First-principles data

When tetragonal CdIn2GeN4 in I-4 is calculated with r2SCAN+rVV10, the volume is 14.2 Å³/atom.